GaN (wurtzite), Y content 33.3% of cation sites, no applied stress, one SQS realization with cell contents Ga32Y16N48 by HSE (remark: not checked against measurements) -> kt² 11.0 %
BeO (wurtzite), Mg content 41.7% of cation sites, no applied stress, one SQS realization with cell contents Be28Mg20O48 by DFT-LDA (remark: not checked against measurements) -> kt² 19.1 %
(Mg, Si)-codoped w-GaN with Mg on 16.7% and Si on 16.7% of cation sites, (0001) film, 0% biaxial strain, one Ga32Mg8Si8N48 SQS by DFT-LDA (remark: not checked against measurements) -> kt² 2.7 %
(Be, Hf)-codoped w-GaN with Be on 12.5% and Hf on 12.5% of cation sites, no applied stress, one SQS realization with cell contents Ga36Be6Hf6N48 by HSE (remark: not checked against measurements) -> kt² 8.5 %
ZnO (wurtzite), Cd content 33.3% of cation sites, no applied stress, one SQS realization with cell contents Zn32Cd16O48 by r2SCAN+rVV10 (remark: not checked against measurements) -> kt² 11.5 %
wurtzite AlN with Be on 4.17% of the cation sites and Si on 4.17% of the cation sites, stress-free, one quasi-random Al44Be2Si2N48 cell by GGA-PBEsol (remark: the same calculation in r2SCAN+rVV10 missed its lab check) -> kt² 7.1 %
(Zn, Ti)-codoped w-GaN with Zn on 16.7% and Ti on 16.7% of cation sites, (0001) film, -2% biaxial strain, one Ga32Zn8Ti8N48 SQS by DFT-LDA (remark: not checked against measurements) -> kt² 1.0 %
wurtzite-type GaN, (0001) film, biaxial in-plane strain of +3% by DFT-LDA (remark: not checked against measurements) -> kt² 3.8 %
titanium-doped wurtzite Zn0.67Mg0.33O (2.08% of the cation sites) with 2.08% compensating cation vacancies, no applied stress, one SQS realization with cell contents Zn30Mg16TiO48 by HSE (remark: not checked against measurements) -> kt² 11.2 %
GaN (wurtzite), Gd content 8.33% of cation sites, (0001) film, -3% biaxial strain, one Ga44Gd4N48 SQS by r2SCAN+rVV10 (remark: not checked against measurements) -> kt² 0.7 %
wurtzite Al0.75Sc0.25N with Hf on 6.25% of the cation sites and compensating vacancies on 2.08% of the cation sites, (0001) film at +2% biaxial strain, one quasi-random Al32Sc12Hf3N48 cell by r2SCAN+rVV10 (remark: this method missed its lab check; functionals disagree widely) -> kt² 30.5 %
wurtzite GaN with Mg on 8.33% of the cation sites and Sn on 8.33% of the cation sites, stress-free, one quasi-random Ga40Mg4Sn4N48 cell by GGA-PBEsol (remark: not checked against measurements) -> kt² 2.5 %
wurtzite AlN in which Zn replaces 18.8% of the cations and 6.25% of the N sites are left vacant for charge compensation, no applied stress, one SQS realization with cell contents Al39Zn9N45 by r2SCAN+rVV10 (remark: this method missed its lab check) -> kt² 7.0 %
wurtzite-phase Al0.67Sc0.33N in which phosphorus occupies 2.08% of the anion positions, no applied stress, one SQS realization with cell contents Al32Sc16PN47 by GGA-PBEsol (remark: the same calculation in r2SCAN+rVV10 missed its lab check) -> kt² 21.7 %
(Ca, Sn)-codoped w-GaN with Ca on 16.7% and Sn on 16.7% of cation sites, no applied stress, one SQS realization with cell contents Ga32Ca8Sn8N48 by r²SCAN (remark: not checked against measurements) -> kt² 3.7 %
(Zn, Ti)-codoped w-AlN with Zn on 16.7% and Ti on 16.7% of cation sites, no applied stress, one SQS realization with cell contents Al32Zn8Ti8N48 by r²SCAN (remark: the same calculation in r2SCAN+rVV10 missed its lab check) -> kt² 6.7 %
(Sr, Ti)-codoped w-AlN with Sr on 4.17% and Ti on 4.17% of cation sites, no applied stress, one SQS realization with cell contents Al44Sr2Ti2N48 by r²SCAN (remark: the same calculation in r2SCAN+rVV10 missed its lab check) -> kt² 7.3 %
aluminum-doped wurtzite Zn0.67Mg0.33O (12.5% of the cation sites) with 6.25% compensating cation vacancies, no applied stress, one SQS realization with cell contents Zn23Mg16Al6O48 by r²SCAN (remark: not checked against measurements) -> kt² 16.6 %
(Mg, Si)-codoped w-Al0.67Sc0.33N with Mg on 8.33% and Si on 8.33% of cation sites, no applied stress, one SQS realization with cell contents Al24Sc16Si4Mg4N48 by r2SCAN+rVV10 (remark: this method missed its lab check) -> kt² 23.3 %
wurtzite AlN with Mg and Zr substituting for 25% and 25% of all cations, respectively, and occupying entire [0001] cation columns, fully relaxed Al24Mg12Zr12N48 supercell by DFT-LDA (remark: the same calculation in r2SCAN+rVV10 missed its lab check) -> kt² 23.7 %
GaN (wurtzite), Sc content 58.3% of cation sites, no applied stress, one SQS realization with cell contents Sc28Ga20N48 by r2SCAN+rVV10 (remark: not checked against measurements) -> kt² 43.8 %
germanium-doped wurtzite GaN (12.5% of the cation sites) with 4.17% compensating cation vacancies, no applied stress, one SQS realization with cell contents Ga40Ge6N48 by GGA-PBEsol (remark: not checked against measurements) -> kt² 1.7 %
(Zn, Ti)-codoped w-AlN with Zn on 12.5% and Ti on 12.5% of cation sites, no applied stress, one SQS realization with cell contents Al36Zn6Ti6N48 by HSE (remark: the same calculation in r2SCAN+rVV10 missed its lab check) -> kt² 8.5 %
(Sr, Ge)-codoped w-GaN with Sr on 16.7% and Ge on 16.7% of cation sites, no applied stress, one SQS realization with cell contents Ga32Sr8Ge8N48 by DFT-LDA (remark: not checked against measurements; linear only in small fields; linear only in small strains; functionals disagree widely) -> kt² 0.4 %
(Ca, Ti)-codoped w-AlN with Ca on 12.5% and Ti on 12.5% of cation sites, no applied stress, one SQS realization with cell contents Al36Ca6Ti6N48 by DFT-LDA (remark: the same calculation in r2SCAN+rVV10 missed its lab check) -> kt² 11.5 %
GaN (wurtzite), La content 8.33% of cation sites, (0001) film, 0% biaxial strain, one Ga44La4N48 SQS by GGA-PBEsol (remark: not checked against measurements) -> kt² 2.3 %
wurtzite-phase Zn0.67Mg0.33O in which sulfur occupies 2.08% of the anion positions, no applied stress, one SQS realization with cell contents Zn32Mg16O47S by GGA-PBEsol (remark: not checked against measurements) -> kt² 11.4 %
(Mg, Ti)-codoped w-GaN with Mg on 25% and Ti on 25% of cation sites, no applied stress, one SQS realization with cell contents Ga24Mg12Ti12N48 by DFT-LDA (remark: not checked against measurements) -> kt² 6.8 %
wurtzite ZnO with Mg on 16.7% of the cation sites, (0001) film at -3% biaxial strain, one quasi-random Zn40Mg8O48 cell by r2SCAN+rVV10 (remark: not checked against measurements) -> kt² 4.8 %
(Zn, Zr)-codoped w-GaN with Zn on 25% and Zr on 25% of cation sites, no applied stress, one SQS realization with cell contents Ga24Zn12Zr12N48 by GGA-PBEsol (remark: not checked against measurements) -> kt² 17.1 %
wurtzite Ga0.75Sc0.25N with Lu on 8.33% of the cation sites, stress-free, one quasi-random Ga32Sc12Lu4N48 cell by DFT-LDA (remark: not checked against measurements) -> kt² 12.7 %
(Ca, Zr)-codoped w-AlN with Ca on 25% and Zr on 25% of cation sites, no applied stress, one SQS realization with cell contents Al24Ca12Zr12N48 by r2SCAN+rVV10 (remark: this method missed its lab check) -> kt² 29.0 %